- N dangling bond (backed by two Si) with added H near the interface of SiO2 on Si3N4 (model 2), d_int = 1.6 Å (in a-Si3N4, from interface #2): HISS (remark: one site in one model; shallow levels aren't counted; a lower structure may be missing; the carrier is trapped on other atoms nearby) stable charge state at the VBM of amorphous Si3N4 1 e, thermodynamically stable charge state for E_F at the a-Si3N4 CBM 0.00 e